TASK run on O vacancy near the interface of m-ZrO2(001) on a-SiO2, 6.2 Å into the amorphous SiO2 from interface 2, at a site bonded to 2 Si (remark: one site in one model; shallow levels aren't counted; includes a wider rearrangement of the stack) finished: favored charge state at EF = EV of monoclinic ZrO2 = 2 e, stable charge with the Fermi level at the CBM of monoclinic ZrO2 = 0.00 e